Simulation summary

When a (010) slab of monoclinic ScO<sub>2</sub> (scandium dioxide) (C2/m, monoclinic) (slab thickness = 5.0 Å) is calculated with HSE06, the ionization potential (IP) is 5.21 eV. We ran SG4 on the (11-20) rhombohedral CsClF<sub>6</sub> surface (R-3m, rhombohedral) (slab thickness = 14.3 Å) and found that its ionization potential (IP) is 7.63 eV.